| Compound | Space group | Theory | Computed band gap E<sub>g</sub> [eV] |
|---|---|---|---|
| CsBe<sub>4</sub>As<sub>3</sub> | No. 123 | HSE06 | 1.14 |